Computed values

| formula | system | functional | remark | result |
|---|---|---|---|---|
| hydroxylated (0001) surface of wurtzite ZnO with 5.6 bridging OH groups per nm² | surface Zn atom (bonded to 3 O, and to Cl of the adsorbate; 1.3 Å below the adsorbate-free surface's top heavy atom) beside reacted SiH2Cl2 (split into ClH2Si (on O) and Cl (on Zn)), adsorbate coverage of 0.92 per nm² | r²SCAN on r²SCAN+rVV10 geometries | the slab has an unscreened polarization field; other products may be lower | Bader effective charge of zinc in the ground state 1.25 e; Bader atomic charge q(Zn) in the core-hole final state, hole charge counted 1.82 e |
| an O vacancy near the interface of amorphous SiO2 on β-Ga2O3(-201) | 3.0 Å into the β-Ga2O3 from interface 2, at a site bonded to 4 Ga | HISS | one site in one model; includes a wider rearrangement of the stack; not converged with the cell's size; the same calculation in HSE06 missed its lab check | effective U for charge state +1 -1.41 eV |
| monoclinic (P21/c) ZrO₂ with La on 3.12% of cation sites and H on 1.56% of anion sites | fully relaxed, single Zr₃₁LaO₆₃H SQS | LDA | not checked against measurements | mean electronic dielectric constant 5.30 |
| reactant complex of the gas-phase reaction Hf(CH3)2Cp2 + Si(OH)3(Si(OH)3) → Hf(Si(OH)3)(CH3)Cp2 + Si(OH)3(CH3) | singlet; second reactant: a molecular model of an oxygen vacancy, which is an Si-Si bond; surface modeled: silica | PBE0-D3(BJ)//ωB97X-D3(BJ) | not checked against measurements | enthalpy minus the summed enthalpies of the isolated reactants, all at 298 K -30.1 kJ mol⁻¹ |
| the aqueous oxidation of the Ge-H bond of Ge(GeH3)(SiH3)2-H (a cluster model of SiGe) by peracetic acid | 3 further explicit waters, etchant at 1 mol/L, one-step oxidation | PBE0-D3(BJ)/SMD//B3LYP-D4 | this method missed its lab check; B3LYP-D4 and ωB97M-V disagree, so the saddle may be misplaced; ωB97M-V's barriers for Ge and SiGe are far above those from measured etch rates | activation free energy at 25 °C (largest rise from the reactants or any earlier minimum) 90.7 kJ mol⁻¹; decadic logarithm of the Eyring–Polanyi rate per bond in s⁻¹ at 25 °C with etchant at 1 mol dm⁻³ -3.1 |
| La- and P-codoped o-HfO₂ (Pca2₁), La at 3.12% and P at 3.12% of the cation sublattice | fully relaxed, one Hf₃₀LaPO₆₄ SQS, uniform shift-across (SA) switching path through Pbcm, O passing through the cation planes | r²SCAN+rVV10 | not checked against measurements | polarization reversal barrier 171.4 meV per formula unit; energy of the polarization-reversed state with respect to the starting state, for a fixed dopant arrangement 7.8 meV per formula unit; Psp (half the switching charge along c) 73.5 μC/cm2 |
| Al(C₂H₅)₃ on η2-CuAl(001) with mixed Al/Cu termination (cell axes ordered b < c < a) | - | detailed balance with unit sticking on optB88-vdW//rev-vdW-DF2 | the same calculation in rev-vdW-DF2 missed its lab check on binding energies; some starts fell apart, so it may be short-lived | log10(k_des/s⁻¹) at 200 °C 2.7; log10(k_des/s⁻¹) at 300 °C 5.4; log10(k_des/s⁻¹) at 400 °C 7.3 |
| GaSb:B (F-43m, N_B = 5.5×10²⁰ cm⁻³, 3.12% of Ga sites) | uncharged dopants in a regular array, lattice held at its r2SCAN+rVV10 size and shape before doping, -43m symmetry at the dopant | r²SCAN | not checked against measurements | mean NN distance dNN of B 2.368 angstrom; B off-centering distance 0.00 angstrom; mean undoped-host bond length at the substitution site 2.643 angstrom |